Compound, Symmetry, Functional, Electron occupation of the 4d subshell per yttrium atom, E_F-referenced center of mass of the occupied Y 4d partial DOS [eV], Electron occupation of the 3d subshell per zinc atom, E_F-referenced center of mass of the occupied Zn 3d partial DOS [eV], Electron occupation of the 5s subshell per indium atom, E_F-referenced center of mass of the occupied In 5s partial DOS [eV]
InZn2Y3, P4/mmm, DFT-r2SCAN, 2.4, -1.73, 9.9, -7.17, 1.2, -5.71